[HSEsol] monoclinic TlAl3Te5 [Cm, no. 8]: magnetic moment = 0.00 μB/atom
[r²SCAN] monoclinic CaO4H4(O2) [C2/m, no. 12]: computed band gap = 3.76 eV
[r²SCAN] Yb3PbB [Pm-3m]: density = 9.75 g/cm³, energy above competing phases = 221 meV/atom, cohesive energy = 3.33 eV/atom, states at Fermi level = 1.84 per eV per atom
[r²SCAN] orthorhombic ScZrPt2 [Amm2, no. 38]: computed band gap = 0.00 eV